According to DFT (r2SCAN), the Co Σ5(310) GB with interstitial P (site 2) and substitutional B (large-volume site) has an excess volume of 0.840 Å and a specific resistance of 1.071 fΩ m².